Simulation summary

| compound | symmetry | theory | result | measured |
|---|---|---|---|---|
| BNi₂ | I4₁/amd, No. 141 | r²SCAN | crystal density 7.44 g/cc; E_hull (compound itself excluded from the hull) 315 meV atom⁻¹; cohesive energy 5.14 eV atom⁻¹; DOS at the Fermi level 0.53 per eV per atom | BNi2 (I4/mcm): density = 8.03 g/cm³ (X-ray) |
| IO₆RbSn | P6₃22, No. 182 | r2SCAN+rVV10 | crystal density 4.70 g/cc; E_hull (compound itself excluded from the hull) 50 meV atom⁻¹; cohesive energy 3.74 eV atom⁻¹ | - |
| MnO₆SbSr₂ | I4/m, No. 87 | r²SCAN | crystal density 5.97 g/cc; E_hull (compound itself excluded from the hull) -13 meV atom⁻¹; cohesive energy 5.13 eV atom⁻¹ | - |
| KLuTe₂ | P6₃/mmc, No. 194 | r2SCAN+rVV10 | crystal density 5.76 g/cc; E_hull (compound itself excluded from the hull) 8 meV atom⁻¹; cohesive energy 4.20 eV atom⁻¹ | - |
| PtRhTe2 | R3m | r2SCAN+rVV10 | crystal density 10.21 g/cc; cohesive energy 4.51 eV atom⁻¹; DOS at the Fermi level 0.54 per eV per atom | - |
| Ba₂H₂O | Pnma, No. 62 | r2SCAN+rVV10 | crystal density 4.68 g/cc; E_hull (compound itself excluded from the hull) 161 meV atom⁻¹; cohesive energy 3.76 eV atom⁻¹ | - |
| CuRb₂S₄Ta | Fddd, No. 70 | GGA-PBE | crystal density 3.79 g/cc; E_hull (compound itself excluded from the hull) -41 meV atom⁻¹; cohesive energy 4.30 eV atom⁻¹ | - |
| Rb3NiF6 | I4/m | r2SCAN+U | crystal density 4.05 g/cc; E_hull (compound itself excluded from the hull) 10 meV atom⁻¹ | - |
| MgPt | P2₁3, No. 198 | r²SCAN | crystal density 11.36 g/cc; E_hull (compound itself excluded from the hull) 162 meV atom⁻¹; cohesive energy 4.45 eV atom⁻¹; DOS at the Fermi level 0.38 per eV per atom | - |
| CeNiAl4Ge2 | R-3m | r²SCAN | crystal density 4.90 g/cc; E_hull (compound itself excluded from the hull) -24 meV atom⁻¹; cohesive energy 4.39 eV atom⁻¹; DOS at the Fermi level 0.45 per eV per atom | - |
| half-Heusler MnNiSb | F-43m | r²SCAN | crystal density 7.65 g/cc; cohesive energy 3.86 eV atom⁻¹; DOS at the Fermi level 0.292 per eV per atom | density = 7530 kg/m³, or 7.53 g/cm³ (C1_b half-Heusler) |
| K₂NiP₂ | Pnma, No. 62 | r²SCAN | crystal density 2.62 g/cc; E_hull (compound itself excluded from the hull) 12 meV atom⁻¹; cohesive energy 3.20 eV atom⁻¹ | - |
| anti-Ruddlesden-Popper OSb₂Sr₄ | I4/mmm, No. 139 | r²SCAN | crystal density 4.72 g/cc; E_hull (compound itself excluded from the hull) -84 meV atom⁻¹; cohesive energy 3.98 eV atom⁻¹ | - |
| CuF₂ | Pbcn, No. 60 | r2SCAN+D4 | crystal density 5.00 g/cc; E_hull (compound itself excluded from the hull) 6 meV atom⁻¹ | CuF2 (P21/c): density = 4.85 g/cm³ |
| GeLi₈Mg | R3m, No. 160 | GGA-PBE | crystal density 1.39 g/cc; E_hull (compound itself excluded from the hull) 36 meV atom⁻¹; cohesive energy 1.95 eV atom⁻¹; DOS at the Fermi level 0.30 per eV per atom | - |
| Ni₈Te | I4/mmm, No. 139 | r2SCAN+rVV10 | crystal density 9.70 g/cc; cohesive energy 4.58 eV atom⁻¹; DOS at the Fermi level 1.118 per eV per atom | - |